| crystal | space group | system | theory | calculated band gap [eV] | lab value |
|---|---|---|---|---|---|
| ThCs2F6 | C2/m | - | HSE | 8.29 | - |
| BiCs4Br3 | C2/m | - | HSE06+D3 | 1.04 | - |
| SrO2 (strontium peroxide) | Pa-3 | - | HSE | 5.25 | - |
| Rh2S3 (rhodium(III) sulfide) | R-3c | - | HSE | 1.25 | Rh2S3 (orthorhombic, Pbcn): band gap = 0.8 eV (thermal gap) |
| Ar3Rb2K4Te3 | I4/mmm | - | HSE | 3.20 | - |
| TlSbF6 | R-3 | - | G0W0 with spin-orbit coupling | 8.22 | - |
| Cs3Rb3Se2S4 | P-62m | - | r²SCAN+rVV10 | 1.38 | - |
| Ta4O7Cl5 | Pmmm | start: HSE06 | GW (G0W0@HSE06) | 2.88 | - |
| CoRbF4 | P4/mbm | - | HSE | 4.21 | - |
| NiReSi | P-62m | - | r²SCAN | 0.00 | - |
| BaTa2O6 | Pbam | - | HSE | 4.47 | BaTa2O6 (orthorhombic): band gap = 4.1 eV |
| Sn3Sc2I8Br4 | C2/m | - | HSE | 2.04 | - |
| NiCuO2 | Cmcm | - | r²SCAN | 0.94 | NiCuO2 (phase not stated): band gap = 2.4 eV (sol-gel film, grain size 115 nm) |
| rutile-type magnesium hydride | - | - | DD-r²SCANH | 6.18 | - |
| 2H-TaNaS2 | - | - | HSE | 1.06 | - |
| LN-type zinc metatitanate | - | - | r²SCANh | 4.24 | ZnTiO3 (R-3): band gap = 3.06 eV |
| ZnIn2S4 (zinc indium sulfide) | P2_1/m | - | r²SCAN+rVV10 | 1.90 | ZnIn2S4 (phase not stated): band gap = 2.96 eV (single crystal, 80 K, cathodoluminescence) |
| Li2TaN2F | Pmmn | - | r²SCAN | 2.12 | - |
| SnZnCs2 | Cmcm | start: r²SCAN | GW (G0W0@r²SCAN) | 1.30 | - |
| K3AlF6 | Fm-3m | start: r²SCAN | GW (G0W0@r²SCAN) | 11.52 | - |
| imiterite (HgAg2S2) | P2_1/c | - | HSE | 1.45 | - |
| HfCuRbTe3 | Cmcm | no spin | GGA-PBE | 0.00 | - |
| Pb3S2I2 | C2/m | - | DD-r²SCANH with spin-orbit coupling | 1.62 | - |
| AlSr2LiGe2 | Pmmn | - | r²SCAN | 0.00 | - |